Simulation summary

At the PBEsol on HSE06 geometries level, interstitial H (charge -1; 1.5 Å into the amorphous SiO2 from the interface; nearest its centre are H at 0.0 Å, Si at 1.5 Å and O at 2.4 Å) in a stack of non-crystalline HfO2 layer over a non-crystalline SiO2 underlayer (remark: atoms' shifts narrowly missed their lab check; one small model of the interface) shows an initial-state Si 2p BE shift due to the defect for the atom with the lower of 2 distinct values 3.4 Å from its center of -0.27 eV, an initial-state ΔBE(Si 2p) due to the defect (single atom, higher ΔBE of 2 site types 3.4 Å from defect center) of -0.11 eV, an initial-state O 1s binding energy shift due to the defect, for a single atom 3.4 Å from the defect centre of -0.08 eV and an initial-state Hf 4f binding energy shift due to the defect, for a single atom 3.4 Å from the defect centre of -0.08 eV.